Computed values

α-cristobalite SiO2(101) with 4.9 single silanols per nm², band of the Si-O stretch of OH bonded to Hf and Si (one mode per cell) at the reacting site before the step O-HfCl3* + H2O → O-HfCl2(OH)* + HCl (earlier: HfCl4 binds at O-H and loses Cl as HCl), 1.6 nm² cell
functional: GGA-PBEsol
remark: such values missed their lab check in r2SCAN+rVV10; less sure, as it couples to atoms that were held
harmonic wavenumber: 807 cm-1